Calculated properties

Formula; Case; Functional; Remark; Result
the gas-phase protolysis MoH2Cp2 + CH3CH(CH3)OH → MoH(CH3CH(CH3)O)Cp2 + H2; -; transition-state theory with Eckart tunneling on PBE0-D3(BJ)//ωB97X-D3(BJ); the same calculation in ωB97M-V missed its lab check on rates; "log₁₀[k_∞(100 °C)/(cm³ molec⁻¹ s⁻¹)] -45.6; log₁₀[k_∞(200 °C)/(cm³ molec⁻¹ s⁻¹)] -39.3; log₁₀[k_∞(300 °C)/(cm³ molec⁻¹ s⁻¹)] -35.0; log₁₀[k_∞(400 °C)/(cm³ molec⁻¹ s⁻¹)] -32.0"
the gas-phase ligand exchange NbI5 + Al(C2H5)3 → Nb(C2H5)I4 + Al(C2H5)2I; -; transition-state theory with Eckart tunneling on PW6B95-D3(BJ)//ωB97X-D3(BJ); "not checked against measurements; one step's saddle wasn't found in DFT; overstated, as the saddle lies below the reactants"; "log₁₀[k_∞(100 °C)/(cm³ molec⁻¹ s⁻¹)] -11.5; log₁₀[k_∞(200 °C)/(cm³ molec⁻¹ s⁻¹)] -12.6; log₁₀[k_∞(300 °C)/(cm³ molec⁻¹ s⁻¹)] -13.2; log₁₀[k_∞(400 °C)/(cm³ molec⁻¹ s⁻¹)] -13.7"
addition reaction OsO4 + HBr → OsO3(OH)Br in the gas phase; -; transition-state theory with Eckart tunneling on PBE0-D3(BJ)//ωB97X-D3(BJ); "not checked against measurements; may be far slower at low pressure"; "log₁₀[k_∞(100 °C)/(cm³ molec⁻¹ s⁻¹)] -22.5; log₁₀[k_∞(200 °C)/(cm³ molec⁻¹ s⁻¹)] -20.4; log₁₀[k_∞(300 °C)/(cm³ molec⁻¹ s⁻¹)] -19.0; log₁₀[k_∞(400 °C)/(cm³ molec⁻¹ s⁻¹)] -18.0"
metathesis reaction MoO2F2 + SiH2I2 → MoO2FI + SiH2FI in the gas phase; -; transition-state theory with Eckart tunneling on CCSD(T)//ωB97X-D3(BJ); "not checked against measurements; its basis overbinds saddles with such heavy atoms, so the barrier is probably too low"; "log₁₀[k_∞(100 °C)/(cm³ molec⁻¹ s⁻¹)] -19.5; log₁₀[k_∞(200 °C)/(cm³ molec⁻¹ s⁻¹)] -18.6; log₁₀[k_∞(300 °C)/(cm³ molec⁻¹ s⁻¹)] -17.9; log₁₀[k_∞(400 °C)/(cm³ molec⁻¹ s⁻¹)] -17.5"
the gas-phase protolysis Ta(OH)I4 + H2O → Ta(OH)2I3 + HI; -; transition-state theory with Eckart tunneling on PW6B95-D3(BJ)//ωB97X-D3(BJ); the same calculation in ωB97M-V missed its lab check on rates; "log₁₀[k_∞(100 °C)/(cm³ molec⁻¹ s⁻¹)] -15.4; log₁₀[k_∞(200 °C)/(cm³ molec⁻¹ s⁻¹)] -15.1; log₁₀[k_∞(300 °C)/(cm³ molec⁻¹ s⁻¹)] -14.9; log₁₀[k_∞(400 °C)/(cm³ molec⁻¹ s⁻¹)] -14.7"
metathesis reaction MoH(O)2Br + AlH3 → MoH2(O)2 + AlH2Br in the gas phase; -; transition-state theory with Eckart tunneling on PBE0-D3(BJ)//ωB97X-D3(BJ); "not checked against measurements; in ωB97M-V at 300 °C it's limited by collisions, so only an upper bound; overstated, as the saddle lies below the reactants; the pair may be trapped as a complex"; "log₁₀[k_∞(100 °C)/(cm³ molec⁻¹ s⁻¹)] -9.4; log₁₀[k_∞(200 °C)/(cm³ molec⁻¹ s⁻¹)] -9.4; log₁₀[k_∞(300 °C)/(cm³ molec⁻¹ s⁻¹)] -9.4; log₁₀[k_∞(400 °C)/(cm³ molec⁻¹ s⁻¹)] -9.3"
gas-phase proton-transfer reaction Zr(OH)3Cl + H2O → Zr(OH)4 + HCl; -; transition-state theory with Eckart tunneling on PW6B95-D3(BJ)//ωB97X-D3(BJ); the same calculation in ωB97M-V missed its lab check on rates; "log₁₀[k_∞(100 °C)/(cm³ molec⁻¹ s⁻¹)] -17.2; log₁₀[k_∞(200 °C)/(cm³ molec⁻¹ s⁻¹)] -16.4; log₁₀[k_∞(300 °C)/(cm³ molec⁻¹ s⁻¹)] -15.8; log₁₀[k_∞(400 °C)/(cm³ molec⁻¹ s⁻¹)] -15.3"
the gas-phase protolysis Ir(OH)3F3 + H2O → Ir(OH)4F2 + HF; -; transition-state theory with Eckart tunneling on PBE0-D3(BJ)//ωB97X-D3(BJ); "the same calculation in ωB97M-V missed its lab check on rates; strong spin-orbit coupling is left out"; "log₁₀[k_∞(100 °C)/(cm³ molec⁻¹ s⁻¹)] -34.0; log₁₀[k_∞(200 °C)/(cm³ molec⁻¹ s⁻¹)] -29.6; log₁₀[k_∞(300 °C)/(cm³ molec⁻¹ s⁻¹)] -26.6; log₁₀[k_∞(400 °C)/(cm³ molec⁻¹ s⁻¹)] -24.6"
gas-phase proton-transfer reaction Ga(C2H5)I2 + HI → GaI3 + C2H6; -; transition-state theory with Eckart tunneling on ωB97M-V//ωB97X-D3(BJ); this method missed its lab check on rates; "log₁₀[k_∞(100 °C)/(cm³ molec⁻¹ s⁻¹)] -21.4; log₁₀[k_∞(200 °C)/(cm³ molec⁻¹ s⁻¹)] -19.9; log₁₀[k_∞(300 °C)/(cm³ molec⁻¹ s⁻¹)] -18.8; log₁₀[k_∞(400 °C)/(cm³ molec⁻¹ s⁻¹)] -18.1"
the gas-phase protolysis SiH2I2 + H2O2 → SiH2IOOH + HI; -; transition-state theory with Eckart tunneling on CCSD(T)//ωB97X-D3(BJ); "the same calculation in ωB97M-V missed its lab check on rates; part of the path wasn't followed, so the barrier may be higher; its basis overbinds saddles with such heavy atoms, so the barrier is probably too low"; "log₁₀[k_∞(100 °C)/(cm³ molec⁻¹ s⁻¹)] -22.9; log₁₀[k_∞(200 °C)/(cm³ molec⁻¹ s⁻¹)] -21.0; log₁₀[k_∞(300 °C)/(cm³ molec⁻¹ s⁻¹)] -19.8; log₁₀[k_∞(400 °C)/(cm³ molec⁻¹ s⁻¹)] -18.9"
the gas-phase ligand exchange SiH(CH3)3 + SiCl(CH3)3 → SiHCl(CH3)2 + Si(CH3)4; -; transition-state theory with Eckart tunneling on ωB97M-V//ωB97X-D3(BJ); not checked against measurements; "log₁₀[k_∞(100 °C)/(cm³ molec⁻¹ s⁻¹)] -46.7; log₁₀[k_∞(200 °C)/(cm³ molec⁻¹ s⁻¹)] -40.1; log₁₀[k_∞(300 °C)/(cm³ molec⁻¹ s⁻¹)] -35.7; log₁₀[k_∞(400 °C)/(cm³ molec⁻¹ s⁻¹)] -32.7"
metathesis reaction BBr3 + SiCl4 → BBr2Cl + SiBrCl3 in the gas phase; -; transition-state theory with Eckart tunneling on r²SCAN-D4//ωB97X-D3(BJ); not checked against measurements; "log₁₀[k_∞(100 °C)/(cm³ molec⁻¹ s⁻¹)] -34.0; log₁₀[k_∞(200 °C)/(cm³ molec⁻¹ s⁻¹)] -29.9; log₁₀[k_∞(300 °C)/(cm³ molec⁻¹ s⁻¹)] -27.3; log₁₀[k_∞(400 °C)/(cm³ molec⁻¹ s⁻¹)] -25.4"
the gas-phase abstraction SiH2Cl2 + Br → SiHCl2 + HBr; -; transition-state theory with Eckart tunneling on r²SCAN-D4//ωB97X-D3(BJ); -; "log₁₀[k_∞(100 °C)/(cm³ molec⁻¹ s⁻¹)] -9.9; log₁₀[k_∞(200 °C)/(cm³ molec⁻¹ s⁻¹)] -9.9; log₁₀[k_∞(300 °C)/(cm³ molec⁻¹ s⁻¹)] -10.0; log₁₀[k_∞(400 °C)/(cm³ molec⁻¹ s⁻¹)] -10.0"
the gas-phase protolysis Rh(Me-amd)(CO)2 + PH3 → Rh(PH2)(CO)2 + HMe-amd; HMe-amd: N,N'-dimethylacetamidine, Me-amd: N,N'-dimethylacetamidinate; transition-state theory with Eckart tunneling on r²SCAN-D4//ωB97X-D3(BJ); the same calculation in ωB97M-V missed its lab check on rates; "log₁₀[k_∞(100 °C)/(cm³ molec⁻¹ s⁻¹)] -19.4; log₁₀[k_∞(200 °C)/(cm³ molec⁻¹ s⁻¹)] -17.2; log₁₀[k_∞(300 °C)/(cm³ molec⁻¹ s⁻¹)] -16.5; log₁₀[k_∞(400 °C)/(cm³ molec⁻¹ s⁻¹)] -16.1"
the gas-phase ligand exchange Cu(dmap)2 + SiH(CH3)3 → CuH(dmap) + Si(CH3)3(OCH(CH2N(CH3)2)(CH3)); dmap: 1-dimethylamino-2-propoxide; transition-state theory with Eckart tunneling on r²SCAN-D4//ωB97X-D3(BJ); not checked against measurements; "log₁₀[k_∞(100 °C)/(cm³ molec⁻¹ s⁻¹)] -22.2; log₁₀[k_∞(200 °C)/(cm³ molec⁻¹ s⁻¹)] -20.9; log₁₀[k_∞(300 °C)/(cm³ molec⁻¹ s⁻¹)] -20.1; log₁₀[k_∞(400 °C)/(cm³ molec⁻¹ s⁻¹)] -19.4"
the gas-phase protolysis Al(CH3)3 + CH3CH2OH → Al(CH3CH2O)(CH3)2 + CH4; -; transition-state theory with Eckart tunneling on r²SCAN-D4//ωB97X-D3(BJ); "the same calculation in ωB97M-V missed its lab check on rates; overstated, as the saddle lies below the reactants"; "log₁₀[k_∞(100 °C)/(cm³ molec⁻¹ s⁻¹)] -9.8; log₁₀[k_∞(200 °C)/(cm³ molec⁻¹ s⁻¹)] -10.6; log₁₀[k_∞(300 °C)/(cm³ molec⁻¹ s⁻¹)] -11.2; log₁₀[k_∞(400 °C)/(cm³ molec⁻¹ s⁻¹)] -11.7"
gas-phase proton-transfer reaction SiHCl2F + HF → SiCl2F2 + H2; -; transition-state theory with Eckart tunneling on ωB97M-V//ωB97X-D3(BJ); this method missed its lab check on rates; "log₁₀[k_∞(100 °C)/(cm³ molec⁻¹ s⁻¹)] -31.5; log₁₀[k_∞(200 °C)/(cm³ molec⁻¹ s⁻¹)] -27.7; log₁₀[k_∞(300 °C)/(cm³ molec⁻¹ s⁻¹)] -25.2; log₁₀[k_∞(400 °C)/(cm³ molec⁻¹ s⁻¹)] -23.4"
gas-phase addition MoO2Cl2 + SiCl(CH3)3 → MoO(Si(CH3)3(O))Cl3; -; transition-state theory with Eckart tunneling on PW6B95-D3(BJ)//ωB97X-D3(BJ); "not checked against measurements; may be far slower at low pressure"; "log₁₀[k_∞(100 °C)/(cm³ molec⁻¹ s⁻¹)] -26.9; log₁₀[k_∞(200 °C)/(cm³ molec⁻¹ s⁻¹)] -24.5; log₁₀[k_∞(300 °C)/(cm³ molec⁻¹ s⁻¹)] -23.0; log₁₀[k_∞(400 °C)/(cm³ molec⁻¹ s⁻¹)] -21.8"
metathesis reaction Pt(CH2CHCH2)2 + AlH3 → PtH(CH2CHCH2) + AlH2(CH2CHCH2) in the gas phase; -; transition-state theory with Eckart tunneling on PBE0-D3(BJ)//ωB97X-D3(BJ); "not checked against measurements; in ωB97M-V at 300 °C it's limited by the products' separation, so only an upper bound; a lower saddle may exist; overstated, as the saddle lies below the reactants; the pair may be trapped as a complex"; "log₁₀[k_∞(100 °C)/(cm³ molec⁻¹ s⁻¹)] -17.9; log₁₀[k_∞(200 °C)/(cm³ molec⁻¹ s⁻¹)] -15.4; log₁₀[k_∞(300 °C)/(cm³ molec⁻¹ s⁻¹)] -13.8; log₁₀[k_∞(400 °C)/(cm³ molec⁻¹ s⁻¹)] -12.7"
gas-phase protolysis Ru(CH3)Cp(CO)2 + CH3CH2OH → Ru(CH3CH2O)Cp(CO)2 + CH4; -; transition-state theory with Eckart tunneling on PW6B95-D3(BJ)//ωB97X-D3(BJ); "the same calculation in ωB97M-V missed its lab check on rates; another path may be far faster"; "log₁₀[k_∞(100 °C)/(cm³ molec⁻¹ s⁻¹)] -43.2; log₁₀[k_∞(200 °C)/(cm³ molec⁻¹ s⁻¹)] -37.2; log₁₀[k_∞(300 °C)/(cm³ molec⁻¹ s⁻¹)] -33.3; log₁₀[k_∞(400 °C)/(cm³ molec⁻¹ s⁻¹)] -30.5"
gas-phase abstraction Ru(dmbd)(CO)3 + O → Ru(CH3C(CH2)C(CH2)CH2)(CO)3 + OH; dmbd: 2,3-dimethylbutadiene; transition-state theory with Eckart tunneling on PBE0-D3(BJ)//ωB97X-D3(BJ); "not checked against measurements; in ωB97M-V at 300 °C it's limited by collisions, so only an upper bound; overstated, as the saddle lies below the reactants; the pair may be trapped as a complex"; "log₁₀[k_∞(100 °C)/(cm³ molec⁻¹ s⁻¹)] -9.2; log₁₀[k_∞(200 °C)/(cm³ molec⁻¹ s⁻¹)] -9.2; log₁₀[k_∞(300 °C)/(cm³ molec⁻¹ s⁻¹)] -9.2; log₁₀[k_∞(400 °C)/(cm³ molec⁻¹ s⁻¹)] -9.1"
gas-phase proton-transfer reaction InHCl2 + H2 → InH2Cl + HCl; -; transition-state theory with Eckart tunneling on PW6B95-D3(BJ)//ωB97X-D3(BJ); the same calculation in ωB97M-V missed its lab check on rates; "log₁₀[k_∞(100 °C)/(cm³ molec⁻¹ s⁻¹)] -29.2; log₁₀[k_∞(200 °C)/(cm³ molec⁻¹ s⁻¹)] -25.5; log₁₀[k_∞(300 °C)/(cm³ molec⁻¹ s⁻¹)] -23.1; log₁₀[k_∞(400 °C)/(cm³ molec⁻¹ s⁻¹)] -21.4"
gas-phase proton-transfer reaction B(CH3)3 + CH3CH2OH → B(CH3)2(OCH2CH3) + CH4; -; transition-state theory with Eckart tunneling on ωB97M-V//ωB97X-D3(BJ); this method missed its lab check on rates; "log₁₀[k_∞(100 °C)/(cm³ molec⁻¹ s⁻¹)] -26.1; log₁₀[k_∞(200 °C)/(cm³ molec⁻¹ s⁻¹)] -23.8; log₁₀[k_∞(300 °C)/(cm³ molec⁻¹ s⁻¹)] -22.3; log₁₀[k_∞(400 °C)/(cm³ molec⁻¹ s⁻¹)] -21.1"
the gas-phase ligand exchange Co(acac)2 + SiCl4 → Co(acac)Cl + SiCl3OC(CH3)(CHC(CH3)(O)); acac: acetylacetonate; transition-state theory with Eckart tunneling on ωB97M-V//ωB97X-D3(BJ); not checked against measurements; "log₁₀[k_∞(100 °C)/(cm³ molec⁻¹ s⁻¹)] -18.8; log₁₀[k_∞(200 °C)/(cm³ molec⁻¹ s⁻¹)] -18.1; log₁₀[k_∞(300 °C)/(cm³ molec⁻¹ s⁻¹)] -17.5; log₁₀[k_∞(400 °C)/(cm³ molec⁻¹ s⁻¹)] -17.1"
homogeneous gas reaction W(CH3)6 + H → W(CH2)(CH3)5 + H2 (abstraction by H); -; transition-state theory with Eckart tunneling on ωB97M-V//ωB97X-D3(BJ); not checked against measurements; "log₁₀[k_∞(100 °C)/(cm³ molec⁻¹ s⁻¹)] -13.6; log₁₀[k_∞(200 °C)/(cm³ molec⁻¹ s⁻¹)] -13.0; log₁₀[k_∞(300 °C)/(cm³ molec⁻¹ s⁻¹)] -12.5; log₁₀[k_∞(400 °C)/(cm³ molec⁻¹ s⁻¹)] -12.2"
gas-phase oxidative addition of H2O to RuCl2(CO)2 to form RuH(OH)Cl2(CO)2; -; transition-state theory with Eckart tunneling on ωB97M-V//ωB97X-D3(BJ); "this method missed its lab check on rates; may be far slower at low pressure; the pair may be trapped as a complex"; "log₁₀[k_∞(100 °C)/(cm³ molec⁻¹ s⁻¹)] -31.3; log₁₀[k_∞(200 °C)/(cm³ molec⁻¹ s⁻¹)] -27.6; log₁₀[k_∞(300 °C)/(cm³ molec⁻¹ s⁻¹)] -25.0; log₁₀[k_∞(400 °C)/(cm³ molec⁻¹ s⁻¹)] -23.2"
gas-phase proton-transfer reaction RhF5I + HI → RhF4I2 + HF; -; transition-state theory with Eckart tunneling on ωB97M-V//ωB97X-D3(BJ); "this method missed its lab check on rates; in ωB97M-V at 300 °C it's limited by collisions, so only an upper bound; spin-contaminated; a ground state's spin is unsure; needs a change of spin, so may be far slower; a far lower saddle may exist; overstated, as the saddle lies below the reactants; a path in another spin may be far faster"; "log₁₀(k_∞/cm³ molecule⁻¹ s⁻¹) at 100 °C for the quartet pathway -9.6; log₁₀(k_∞/cm³ molecule⁻¹ s⁻¹) at 200 °C for the quartet pathway -9.6; log₁₀(k_∞/cm³ molecule⁻¹ s⁻¹) at 300 °C for the quartet pathway -9.5; log₁₀(k_∞/cm³ molecule⁻¹ s⁻¹) at 400 °C for the quartet pathway -9.5"
metathesis reaction WO(CH3)3Cl + Al(CH3)3 → WO(CH3)4 + Al(CH3)2Cl in the gas phase; -; transition-state theory with Eckart tunneling on PBE0-D3(BJ)//ωB97X-D3(BJ); "not checked against measurements; overstated, as the saddle lies below the reactants"; "log₁₀[k_∞(100 °C)/(cm³ molec⁻¹ s⁻¹)] -12.1; log₁₀[k_∞(200 °C)/(cm³ molec⁻¹ s⁻¹)] -13.1; log₁₀[k_∞(300 °C)/(cm³ molec⁻¹ s⁻¹)] -13.6; log₁₀[k_∞(400 °C)/(cm³ molec⁻¹ s⁻¹)] -14.0"
gas-phase reaction Hf(MeCp)2(CH3)2 + Si(OH)(NH2)3 → Hf(OSi(NH2)3)(MeCp)2(CH3) + CH4; "second reactant: a molecular model of a silanol on nitride; surface modeled: silicon nitride"; transition-state theory with Eckart tunneling on PBE0-D3(BJ)//ωB97X-D3(BJ); not checked against measurements; "log₁₀[k_∞(100 °C)/(cm³ molec⁻¹ s⁻¹)] -18.6; log₁₀[k_∞(200 °C)/(cm³ molec⁻¹ s⁻¹)] -18.4; log₁₀[k_∞(300 °C)/(cm³ molec⁻¹ s⁻¹)] -18.3; log₁₀[k_∞(400 °C)/(cm³ molec⁻¹ s⁻¹)] -18.2"
the gas-phase protolysis AlH(CH3)Cl + H2 → AlH2Cl + CH4; -; transition-state theory with Eckart tunneling on PBE0-D3(BJ)//ωB97X-D3(BJ); the same calculation in ωB97M-V missed its lab check on rates; "log₁₀[k_∞(100 °C)/(cm³ molec⁻¹ s⁻¹)] -26.9; log₁₀[k_∞(200 °C)/(cm³ molec⁻¹ s⁻¹)] -23.9; log₁₀[k_∞(300 °C)/(cm³ molec⁻¹ s⁻¹)] -21.9; log₁₀[k_∞(400 °C)/(cm³ molec⁻¹ s⁻¹)] -20.5"
metathesis reaction NbH3Cl2 + SiH4 → NbH4Cl + SiH3Cl in the gas phase; -; transition-state theory with Eckart tunneling on PBE0-D3(BJ)//ωB97X-D3(BJ); not checked against measurements; "log₁₀[k_∞(100 °C)/(cm³ molec⁻¹ s⁻¹)] -25.9; log₁₀[k_∞(200 °C)/(cm³ molec⁻¹ s⁻¹)] -22.1; log₁₀[k_∞(300 °C)/(cm³ molec⁻¹ s⁻¹)] -20.0; log₁₀[k_∞(400 °C)/(cm³ molec⁻¹ s⁻¹)] -18.9"
gas-phase protolysis Rh(C2H4)2(acac) + PH3 → Rh(C2H4)2(PH2) + Hacac; Hacac: acetylacetone (enol), acac: acetylacetonate; transition-state theory with Eckart tunneling on PW6B95-D3(BJ)//ωB97X-D3(BJ); the same calculation in ωB97M-V missed its lab check on rates; "log₁₀[k_∞(100 °C)/(cm³ molec⁻¹ s⁻¹)] -24.3; log₁₀[k_∞(200 °C)/(cm³ molec⁻¹ s⁻¹)] -21.9; log₁₀[k_∞(300 °C)/(cm³ molec⁻¹ s⁻¹)] -20.3; log₁₀[k_∞(400 °C)/(cm³ molec⁻¹ s⁻¹)] -19.2"